Calculated properties

Crystal & Space group & experiment & Theory & Remark & Result \\
\hline
CaNaAsO4 & #62 & - & diffusion Monte Carlo on cohesion (with LDA's fixed nodes) & - & atomisation energy per atom calculated with diffusion QMC 4.77 eV per atom \\
LiSc3Ga4 & I4/mmm & - & r2SCAN & - & atomic volume 17.9 Å³/atom \\
SiTe2(010) slab & #72 & - & r²SCAN+rVV10 & - & γ_surf 0.16 J m-2 \\
stishovite (SiO2) & #136 & formation enthalpy = -874.4 kJ/mol (stishovite, 298 K) & r2SCAN & - & formation energy from the elements -2.88 eV per atom \\
Co4MnTh(11-20) slab & #187 & - & r2SCAN & - & γ_surf 1.95 J m-2 \\
RuMn4W5 & #123 & - & r2SCAN & - & K0 212 GPa \\
Ba2La2Co4O11 & Pmmm & - & r²SCAN+U & - & K0 139 GPa \\
Li6Si2O7 & #113 & - & G0W0 with the Bethe-Salpeter equation (from r²SCAN) & - & lowest direct exciton energy (G0W0+BSE) 7.31 eV; theoretical exciton binding energy included in the optical gap 1.28 eV \\
Cr3Nb3N & #227 & - & r2SCAN & - & volumetric mass density 7.92 g/cc; energy relative to competing phases 107 meV per atom; E_coh per atom 5.28 eV per atom; electronic DOS g(EF) 0.69 per eV per atom \\
CuHf2N & #63 & - & r2SCAN & - & formation energy from the elements -1.05 eV per atom \\
CaSiTeO6 & #149 & - & r2SCAN & - & formation energy from the elements -2.31 eV per atom \\
CuBSeS & Cc & - & the RPA on the bulk modulus (on r²SCAN's orbitals) & - & RPA bulk modulus 109 GPa \\
AuTbGe & #186 & - & r2SCAN & 4f moments left out & magnetic moment 0.00 μB per atom \\
Mo2TaO6 & #136 & - & r2SCAN & - & K0 233 GPa \\
BiSb3Se6 & #26 & - & r²SCAN+rVV10 & - & shear modulus μ 13 GPa; modulus of elasticity in tension 34 GPa \\
VCuAg2Te4 & #111 & - & r²SCAN+rVV10 & - & magnetic moment 0.00 μB per atom \\
SnNiLi & #62 & - & r2SCAN & - & magnetic moment 0.00 μB per atom \\
Sr2SF2 & #164 & - & diffusion Monte Carlo on cohesion (with LDA's fixed nodes) & - & atomisation energy per atom calculated with diffusion QMC 5.18 eV per atom \\
Co2NaS4 & #6 & - & r2SCAN & - & magnetic moment 0.00 μB per atom \\
Ga8SbAs7 & #216 & - & r²SCAN+rVV10 & - & shear modulus μ 45.4 GPa; modulus of elasticity in tension 112 GPa \\
Rb4As2S5(001) slab & #9 & - & r2SCAN & perhaps lowered by a distortion & γ_surf 0.21 J m-2 \\
SrMg2P2O8 & #147 & - & r2SCAN & - & K0 81 GPa \\
NiBi2O6 & #136 & - & r²SCANh & the magnetic order is undecided & magnetic moment 0.00 μB per atom \\
Cd2HgMgSe4 & #121 & - & r²SCAN+rVV10 & - & K0 53 GPa \\